First-principles data

rev-vdW-DF2 predicts that 1T'-TaTe2 in C2/m (-1% biaxial strain in the (001) plane) has a density of electronic states g(E) within roughly 0.2 eV on either side of the Fermi level of 0.361 states/eV per atom, an E(ε) − E(0) of 1.791 meV atom⁻¹ and a mean in-plane stress (negative in compression) of -1.125 GPa.